Simulation summary

Calculations on the (110) Ge surface (4.0-Å-thick slab passivated with hydrogen) with DFT (PBEsol) yield a centre-to-centre vertical distance between the film's highest and lowest atoms other than hydrogen of 1.935 Å and a shortest distance between non-H atoms of 2.428 Å.